Calculations on the (001) surface of Ca3Pd2As4 in C2/m (16.1 Å film) with HSE12s+SOC yield an electronic density of states near the Fermi level (within about 0.2 eV) of 0.447 states/eV per atom.
With r²SCAN+rVV10, we obtain for the monoclinic RuRhTe$_4$ (010) surface in P2$_1$/c (12.8 Å slab) (remark: doubtful: it includes the strain energy of another functional's geometry) a γ$_{surf}$ of 0.85 J/m2.
Calculations on magnesium incorporated on the mercury sublattice in Cu2HgSnTe4 in I-42m (1 out of 4) with HSE06 yield a calculated largest gap near E$_F$ of 0.530 eV and a calculated HOMO-LUMO energy gap ΔE$_{HL}$ of 0.530 eV.
With HSE06, we obtain for an O substitutional on N (site 2 of 6) in trigonal ordered YSc$_{1.5}$In$_{0.5}$N$_3$ in P3m1 (substitution level 1/18) a calculated largest gap near E$_F$ of 1.401 eV and a calculated HOMO-LUMO energy gap ΔE$_{HL}$ of 0.000 eV.
With HSE06, we obtain for a Mo substitutional on vanadium in Heusler VNi$_2$Ga (substitution level 1/8) (remark: doubtful: it includes the strain energy of another functional's geometry) a substitutional energy of 0.94 eV.
With rev-vdW-DF2, we obtain for the MAX-phase V$_2$GaC (10$\bar{1}$0) surface (7.5 Å slab) a workfunction of 4.29 eV.
Calculations on a neutral missing Li atom in orthorhombic LiCNS in Pnma (32-atom supercell) with HSE06 (remark: doubtful) yield a total spin moment per cell of 0.500 Bohr magnetons and a maximum local spin moment of 0.109 Bohr magnetons.
With r2SCAN, we obtain for orthorhombic FeCuIr$_4$Al$_8$ in Pmmm a mean atomic volume of 14.5 Å3/atom.